Q: What does optB86b-vdW on r2SCAN geometries give for dissolved Fe in TiB2 in P6/mmm (rich limits set by the pure elements or spontaneous vacancies, ignoring other compounds) (remark: not checked against measurements; may not be converged with the cell's size; this route is in doubt)?
A: The Q_int (equilibrium, Ti-rich, from the most stable site) is 4.46 eV and the Q_int (equilibrium, B-rich, from the most stable site) is 7.16 eV.